First-principles data

Y3Zn2In3 [Cmcm] | r2SCAN meta-GGA | magnetisation 0.056 T | spin polarisation at Fermi level 27 %
K4(O2)Br3 [C2/c] | r²SCAN+rVV10 | magnetisation 0.044 T
Fe3Pd [P4/mmm] | r2SCAN meta-GGA | magnetisation 2.07 T | spin polarisation at Fermi level -64 %
Rb3TiBr6 [P2_1/c] | r²SCAN+U+rVV10 | magnetisation 0.033 T